Simulation summary

| compound | system | theory | remark | result |
|---|---|---|---|---|
| α-cristobalite SiO₂(101) with a single-silanol density of 4.9 nm⁻² | reaction Zr-O-H* + ZrCl4 → Zr-O-ZrCl3* + HCl (next cycle's ligand exchange; following O-H* + ZrCl4 → O-ZrCl3* + HCl and then O-ZrCl3* + H2O → O-ZrCl2(OH)* + HCl and then O-ZrCl2(OH)* + H2O → O-ZrCl(OH)2* + HCl and then O-ZrCl(OH)2* + H2O → O-Zr(OH)3* + HCl; the grafted Zr is bonded to one O and one OH of the surface), cell area 1.63 nm² | r²SCAN+rVV10 | - | E_HOMO − E_vac of the slab after the reaction step with any gaseous product removed -7.96 eV; slab LUMO energy relative to vacuum after the reaction step (any gaseous product removed) -3.04 eV; net change over the step in the simulation cell's out-of-plane dipole (positive outwards, initial surface to final surface, any gas-phase product removed) -0.76 e Å |
| (0001)-oriented beta-Si₃N₄ with surface concentrations of 6.0 NH₂/nm2 and 6.0 NH/nm2 | reaction N-H* + Nb(OEt)5 → N-Nb(OEt)4* + EtOH (first ligand exchange), cell area 1.50 nm² | r²SCAN+rVV10 | - | highest occupied orbital energy E_HOMO of the unreacted slab (vacuum level at zero) -4.24 eV; slab LUMO energy relative to vacuum before the reaction step -0.54 eV; outward dipole moment of the cell at the transition state relative to the unreacted surface 0.06 e Å |
| (100) silicon with a 2×1 dimer reconstruction and every dimer atom singly H-terminated | etch step (*Si)2(*SiH)Si• + C2F6(g) → (*Si)2(*SiH)SiF + CF3(CF2)(g) (the dangling bond taking F from C2F6), cell area 1.18 nm² | r²SCAN+rVV10 | its k-points omit Γ, so the gap may be too wide | slab valence band maximum (VBM) including surface states, relative to vacuum, before reaction -5.10 eV; lowest unoccupied level of the slab relative to the vacuum level before reaction -3.97 eV; E_HOMO − E_vac of the slab (after the step, any gaseous product desorbed) -5.44 eV |
| bare GaN(10-10) | reaction InMe3 → InMe2* + Me* (dissociative adsorption), 0.99 nm² cell | r²SCAN+rVV10 | - | highest occupied orbital energy E_HOMO of the unreacted slab (vacuum level at zero) -5.87 eV; slab LUMO energy relative to vacuum before the reaction step -3.95 eV; change in the cell's outward dipole with the products adsorbed, from the surface before the step 0.30 e Å |